Calculated properties

SiHMe(OEt)2 adsorbed on α-cristobalite SiO2(101) with 4.9 single silanols per nm², adsorbed without dissociation, 0.61/nm²; HSE06-D3//r2SCAN+rVV10 (remark: the same calculation in r2SCAN+rVV10 missed its lab check); adsorption energy (negative if bound) -1.14 eV
amorphous InGaZnO4, O vacancy (charge +1; the missing O was bonded to 1 In, 2 Ga and 1 Zn; nearest metals Ga at 2.0 Å, In at 2.4 Å, Ga at 2.5 Å, Ga at 2.8 Å and Zn at 2.9 Å); HSE06 on r2SCAN geometries (remark: not checked against measurements; a learned potential made the glass; it may ionize in a larger cell; this form is never the stable one in HSE06); standard deviation of the whole ESR pattern from In, Ga and H hyperfine splittings 98.7 mT; standard deviation of the whole ESR pattern from In, Ga and H hyperfine splittings (without the nucleus that adds most) 26.3 mT; participation ratio of the spin (as a share of a cell of about 170 atoms) 0.032